Computed values

## Sr₆Ga₂Bi (#71)
r²SCAN results
electrons per atom (filled shells, Bi 6p): 4.8
band centre from the Fermi level (filled shells, Bi 6p): -2.21 eV